Simulation summary

At the PBEsol on HSE06 geometries level, the Ba-Ti pair (Ba$_{Hf}$–Ti$_{Hf}$) in m-HfO$_2$ (charge -1, spin 1/2, about C1 symmetry, nucleus: Ba with 8 O at 2.37 to 3.14 Å, part of the defect, 4.39 Å from the atom with the most spin) (remark: this charge is never the stable one) shows a ¹³⁷Ba quadrupole coupling constant C$_Q$ of -116 MHz and an atomic spin population (Voronoi partitioning) of 0.015 electrons.